With PBEsol on HSE06 geometries, we obtain for the boron-nitrogen pair (B_{Al}–Nᵢ) in 2H-AlN (charge 0, spin 1/2, about Cs symmetry, nucleus: N with 1 N at 1.36 Å and 3 Al at 1.88 to 1.94 Å, 1.36 Å from the atom with the most spin) an isotropic ¹⁴N hyperfine coupling a of 2.08 MHz, an axial ¹⁴N hyperfine coupling b (A∥ = a + 2b) of 12.9 MHz, a quadrupole coupling eQVzz/h of ¹⁴N of -3.40 MHz and a net spin on the atom (in its Voronoi cell) of 0.242 electrons.